Simulation summary

[GGA-PBEsol] O4 Ti1 V1 (space group Cmmm), (100) face, film thickness 9.7 Å: E_vac − EF = 5.9 eV
[r²SCAN] Si5 Sn3 (space group Amm2): Debye temperature (elastic) = 365.6 K
[LDA] C2 Si1 Ta1 (space group P63mc), neutral Si vacancy defect (VSi), 32-atom supercell: electronic density of states near the Fermi level (within about 0.4 eV) = 0.353 states/eV per atom
[MACE-MPA-0 (machine-learned potential)] Al1 N1 (space group I4/mmm), neutral native N interstitial (N_i), 32-atom supercell at -2% equibiaxial strain parallel to (001), N-rich growth conditions: E_form = 6.2 eV